r2SCAN gives the neutral Sr vacancy (V<sub>Sr</sub>) in SrNi<sub>2</sub>P<sub>2</sub> (space group I4/mmm, #139) (strontium-rich environment) a formation energy without structural relaxation of 3.54 eV and a net magnetic moment change Δμ of 0.0 μ_B.

r2SCAN gives the neutral Zn vacancy (V<sub>Zn</sub>) in thortveitite-type dizinc pyrophosphate (zinc-rich environment) a formation energy without structural relaxation of 8.04 eV and a net magnetic moment change Δμ of 0.0 μ_B.

r2SCAN gives a neutral Sr vacancy in Sr2Au3Ga5 (space group Ibam) (Sr-rich) a formation energy without structural relaxation of 3.64 eV.

r2SCAN+rVV10 predicts that a neutral As vacancy in Al4SbAs3 (space group P-43m) (As-rich) has a formation energy without structural relaxation of 4.67 eV and a net magnetic moment change Δμ of 0.9 μ_B.